Calculated properties

At the HSE06+rVV10 on r2SCAN+rVV10 geometries level, one Sc atom on free-standing monolayer h-BN with a 21.8° tilt boundary of pentagons and heptagons, with N-N bonds (remark: not checked against measurements; a trap on the path costs more to leave; from below, a trap on the path costs more to leave; the highest hop lies on one face, not in the crossing) shows a barrier to pass through the sheet from where it lands (from above) of 0.45 eV and a barrier to pass through the sheet from where it lands (from below) of 0.63 eV.

According to r2SCAN with HSE06 band edges, a Te dopant on a P site (Te_P) in zinc-blende BP (space group No. 216) (dopant-favourable growth limit, (Δμ_Te, Δμ_P) = (0, -0.7) eV with respect to the elements) (remark: not checked against measurements) has a formation energy with Fermi level at valence band top (charge +1) of 1.62 eV and a formation energy with Fermi level in mid gap of 2.60 eV.

At the RPBE ΔSCF on r2SCAN+rVV10 geometries level, a C atom (bonded to H, 2 C and Zr; one of 5 alike) of intact adsorbed ZrCp(NMe2)3 on clean Mo(110) surface (0.89 nm⁻² coverage) (remark: not checked against measurements; the hole is probably overscreened in this small cell; a charge-transfer final state, so the main line may lie higher) shows a core-level C 1s binding-energy shift (relative to C bonded to H, 2 C and Zr in gaseous ZrCp(NMe2)3, after adding the adsorbate-free surface's work function) of -0.18 eV.

At the RPBE//rev-vdW-DF2 level, Al(N(CH3)2)F2 adsorbed on Al-terminated Ni2Al3(10-11) (remark: the same calculation in rev-vdW-DF2 missed its lab check) shows an adsorption energy (negative if bound) of -1.94 eV and a formation energy (against Al(s), CH4(g), NH3(g), HF(g) and H2(g)) of -2.34 eV.

At the r2SCAN level, a Ce dopant on a B site (Ce_B) in BN (space group No. 216) shows a Bader charge of the Ce atom (defect charge +1) of 1.99 e and a Bader charge of the Ce atom (defect charge 0) of 1.72 e.

At the BEEF-vdW on rev-vdW-DF2 geometries level, an ordered monolayer of the carboxylic acid C13H26O2 (R-COOH → RCOO* + H*, R = dodecyl, H* on a surface anion) on bare MgO(100) (3.25 molecules per nm², 2 per cell) (remark: this kind of calculation missed its lab check; such changes were mostly too negative) shows a change in work function on coating (the step in the vacuum level, with no band bending) of 0.87 eV.

At the r2SCAN level, an O atom (bonded to 2 In and 2 Zn; 2.82 Å from the defect) at interstitial H (charge -1; as H on metal; nearest metals Zn at 1.6 Å, In at 1.8 Å, Zn at 2.3 Å, Zn at 3.3 Å and In at 3.4 Å) in amorphous indium-zinc oxide (1:2 In:Zn) (remark: not checked against measurements; a learned potential made the glass; usually not the lowest form at this charge; without the cell's charged background, about 0.2 eV higher per unit of positive charge; with the core hole its sign may differ) shows an initial-state O 1s binding-energy shift (relative to its element's mean in the defect-free film) of 0.07 eV and an initial-state O 1s binding-energy shift (relative to the same atom without the defect) of -0.10 eV.

At the HISS level, interstitial H near the interface of SiO2 on Si(110) (4.4 Å into the amorphous SiO2 from interface 1, bonded to 1 O at charge +1, bonded to 1 Si at charge -1) (remark: one site in one model; its rebonding leaves an atom further out short of a bond; its depth differs with its charge; the same calculation in HSE06 missed its lab check) shows an effective correlation energy U (charge 0) of -1.91 eV.

According to rev-vdW-DF2//r2SCAN+rVV10, the reaction C2H4(g) → C2H4* (addition to dangling bonds; one C atom bonds to each site) at two top atoms that face each other across a trough (bare Si and bare Si) on H/Si(110) surface, H-covered everywhere but the reaction site (1.25 nm² surface cell) (remark: not checked against measurements; one of the step's bonds has already formed) has an adsorption energy before reaction (negative if bound) of -0.53 eV.

According to r2SCAN, Mo on Cu's site in amorphous Cu50Zr50 (mean over sites) (remark: not checked against measurements; a learned potential made the glass; some hops end in hardly any well; only 1 site gave a value; sites were chosen for an easy hop of the host's atom) has a barrier to hop into a neighbouring Cu vacancy of 0.24 eV.

According to HSE06, a B interstitial (B_i) in quartz (SiO2) (space group No. 154) (spin magnetic moments of 1 and 0 μB in charge states +2 and +1, respectively, metastable in charge state +2) (remark: one charge is never the lowest (negative U)) has a transition level above valence band (+2/+1) of 1.19 eV and a transition level below conduction band (+2/+1) of 6.63 eV.

According to HSE06, single K adatom on a freestanding 1T-HfSe2 monolayer (remark: such sites, shapes and spins missed their lab check) has a net spin moment (charge +1) of 0.0 μB, a distance from the K atom to its nearest neighbour, Se (charge +1) of 3.29 Å, a height of the K atom above the sheet's outer atomic plane (charge +1) of 2.47 Å and a Bader charge of the K atom (charge +1) of 0.91 e.

At the HSE06 level, Al on Ga's site next to Ca on Ga's site in wurtzite GaN (space group P63mc) (charge 0, spin 1/2, about C1 symmetry, nucleus: N with 3 Ga at 1.96 to 1.98 Å and 1 Ca at 2.26 Å, with the most spin) shows a net p spin on the atom (in its PAW sphere) of 0.505 electrons.

According to ωB97X-D3(BJ), the gas-phase abstraction Nb((CH3)3CN)(N(CH3)2)3 + OH → Nb((CH3)3CN)(CH3NCH2)(N(CH3)2)2 + H2O has a C-H distance (reacting bond in the first reactant) of 1.11 Å, a C-H Mayer bond order (reacting bond in the first reactant) of 0.95, a Hirshfeld charge on the Nb in the first reactant of 0.78 e and a Hirshfeld charge on the C at the reaction site in the first reactant of -0.07 e.

According to harmonic transition-state theory on RPBE//rev-vdW-DF2, the reaction AlH(CH3)2* → Al(CH3)2* + H* on Al-terminated RuAl(100) precovered with 6.5 CH3 per nm² (surface cell area 1.07 nm²) (remark: the barrier may be too high, as the path starts above the reactants' lowest state; the layer rearranges into a higher form than its reference, and a lower one may exist; the reactant is unbound in this method, so this means little) has a log10 of the forward rate constant in s⁻¹ (200 °C) of -2.7, a log10 of the forward rate constant in s⁻¹ (300 °C) of 0.2 and a log10 of the forward rate constant in s⁻¹ (400 °C) of 2.2.

According to harmonic transition-state theory on optB88-vdW//rev-vdW-DF2, H2O2* + Cl* → OOH* + HCl* over Ir(111) at an Cl precoverage of 7.8 per nm² (surface cell area 1.03 nm²) (remark: the same calculation in rev-vdW-DF2 missed its lab check on clean surfaces' barriers; the layer rearranges into a higher form than its reference, and a lower one may exist; the barrier may be too high, as the path starts above the reactants' lowest state; the saddle has no imaginary mode on a rigid slab; the search may have missed a lower arrangement of the layer; the saddle is mainly another motion than the bond's breaking; may be too fast, as any rise to the separated fragments isn't counted; a reactant or product has no intact minimum) has a log10 of the forward rate constant in s⁻¹ (200 °C, per site at unit coverages) of 0.4, a log10 of the forward rate constant in s⁻¹ (300 °C, per site at unit coverages) of 2.5 and a log10 of the forward rate constant in s⁻¹ (400 °C, per site at unit coverages) of 3.9.